Pnma Ru4Si3(001) on P63mc AlN(10-10) by r2SCAN+rVV10 → shortest interatomic distance across the interface 1.82 angstrom, interfacial dipole 0.751 eV
CsCl-type MgPd in Pm-3m, (111) surface by r²SCAN → γ$_{surf}$ 1.41 J/m^2
Ge/Zn0.4375Cd0.5625S on GaAs(110) by HSE06 + spin-orbit coupling → valence band discontinuity ΔE$_v$ (positive if higher in Ge) 2.05 eV, computed band gap E$_g$ of Ge 0.711 eV, computed band gap E$_g$ of Zn$_{0.4375}$Cd$_{0.5625}$S 2.50 eV
Cu$_2$Ti$_2$Zr$_2$O in I4/mmm, tetragonal, species: Al, start: crystal by r²SCAN → mass of Al taken up in step 1 relative to initial sample mass 8.5 %
RbF(100) (Fm$\bar{3}$m)/YN(100) (Fm$\bar{3}$m) heterojunction by r2SCAN+rVV10 with HSE06 band edges → valence band discontinuity ΔE$_v$ (positive if higher in RbF) -5.43 eV, conduction band discontinuity ΔE$_c$ (positive if higher in RbF) 1.25 eV
RbAgO(110) (I4/mmm)/CdSe(10$\bar{1}$0) (P6$_3$mc) heterojunction by r2SCAN+rVV10 with HSE06 band edges → valence band discontinuity ΔE$_v$ (positive if higher in RbAgO) 0.378 eV, conduction band discontinuity ΔE$_c$ (positive if higher in RbAgO) 1.80 eV
NaBr(100) (Fm$\bar{3}$m)/CdSiAs$_2$(110) (I$\bar{4}$2d) heterojunction, lattice match 2 by r2SCAN+rVV10 with HSE06 band edges → valence band discontinuity ΔE$_v$ (positive if higher in NaBr) -2.32 eV, conduction band discontinuity ΔE$_c$ (positive if higher in NaBr) 1.56 eV
Ti3V5C3 in P4/mmm, partner: MgO(001) by r2SCAN+rVV10 → work of adhesion W$_{ad}$ on MgO(001) (r2SCAN+rVV10) 2.34 J/m^2
NiMoP in P$\bar{6}$2m, hexagonal by r²SCAN → ρ 8.47 g/cm^3, decomposition energy (negative if stable) -43 meV per atom, cohesive energy 5.14 eV atom⁻¹, density of states at the Fermi energy 0.79 per eV per atom [observed: density 8.26 g/cm³ (ordered Fe2P (C22) type, measured density)]
Cmcm Sr2Ta2O7(010) on Pnma CaZrO3(001) by r2SCAN+rVV10 with HSE06 band edges → valence band discontinuity ΔE$_v$ (positive if higher in Sr$_2$Ta$_2$O$_7$) -0.526 eV, conduction band discontinuity ΔE$_c$ (positive if higher in Sr$_2$Ta$_2$O$_7$) -1.80 eV
Hf2Ta4N3 in P42/mnm, (100) surface by r²SCAN → γ$_{surf}$ 2.43 J/m^2
β-Al0.25Ga1.75O3/β-Al1.25Ga0.75O3 on β-Al0.5Ga1.5O3(010) by a dielectric-dependent hybrid + spin-orbit coupling (remark: this method failed a lab check: barrier for holes) → valence band discontinuity ΔE$_v$ (positive if higher in β-Al$_{0.25}$Ga$_{1.75}$O$_3$) 0.0942 eV
BaF$_2$(111) (Fm$\bar{3}$m)/AgTcO$_4$(001) (I4$_1$/a) interface by r2SCAN+rVV10 → work of separation W$_{sep}$ 0.488 J/m^2, shortest interatomic distance across the interface 2.36 angstrom, interfacial dipole -0.779 eV
F-43m ZnSe(110) on I-42d AgAlS2(101) by r2SCAN+rVV10 with HSE06 band edges → valence band discontinuity ΔE$_v$ (positive if higher in ZnSe) 0.396 eV, conduction band discontinuity ΔE$_c$ (positive if higher in ZnSe) -0.455 eV
F-43m ZnSe(110) on I-4 ZnIn2Se4(100) by r2SCAN+rVV10 with HSE06 band edges → valence band discontinuity ΔE$_v$ (positive if higher in ZnSe) 0.0901 eV, conduction band discontinuity ΔE$_c$ (positive if higher in ZnSe) 0.615 eV
WC(10$\bar{1}$0) (P$\bar{6}$m2)/SnO$_2$(110) (P4$_2$/mnm) stack by r2SCAN+rVV10 with HSE06 band edges (remark: this method failed a lab check: a barrier's change between two metals on one substrate) → n-type Schottky barrier 0.137 eV, p-type Schottky barrier 2.72 eV
Au(111) (Fm$\bar{3}$m)/CdSe(111)A (F$\bar{4}$3m) stack, lattice match 4 by r2SCAN+rVV10 with HSE06 band edges (remark: this method failed a lab check: a barrier's change between two metals on one substrate) → n-type Schottky barrier 0.461 eV, p-type Schottky barrier 0.929 eV [observed: Au on CdSe: Schottky barrier for electrons 0.49 eV (300 K, n-type)]
I4/mmm In(110) on P4/nmm BiOF(001) by r2SCAN+rVV10 (remark: this method failed a lab check: work of separation) → work of separation W$_{sep}$ 0.389 J/m^2
TiNi5Al2 in Cmmm by r²SCAN → K$_0$ 186 GPa
SrCaSi(001) (Pnma)/BaNb$_2$O$_6$(010) (C222$_1$) interface by r2SCAN+rVV10 → work of separation W$_{sep}$ 1.17 J/m^2, shortest interatomic distance across the interface 1.77 angstrom, interfacial dipole -1.28 eV
CdTe(110) (F$\bar{4}$3m)/Ba$_2$ZnAs$_2$(010) (Ibam) heterojunction by r2SCAN+rVV10 with HSE06 band edges → valence band discontinuity ΔE$_v$ (positive if higher in CdTe) -0.747 eV, conduction band discontinuity ΔE$_c$ (positive if higher in CdTe) -0.572 eV
Ca(111) (Fm$\bar{3}$m)/SrAg$_5$(0001) (P6/mmm) interface by r2SCAN+rVV10 → work of separation W$_{sep}$ 1.76 J/m^2, shortest interatomic distance across the interface 2.85 angstrom, contact potential difference Φ(Ca) − Φ(SrAg$_5$) -0.934 eV
Te(10$\bar{1}$0) (P3$_1$21)/Sc$_2$Se$_3$(111) (Fddd) heterojunction by r2SCAN+rVV10 with HSE06 band edges → valence band discontinuity ΔE$_v$ (positive if higher in Te) 0.836 eV, conduction band discontinuity ΔE$_c$ (positive if higher in Te) -0.00125 eV
HfCaO$_3$ in R$\bar{3}$, rhombohedral by HSE → computed E$_g$^dir 6.74 eV, bandgap calculated with spin–orbit coupling (SOC) 6.66 eV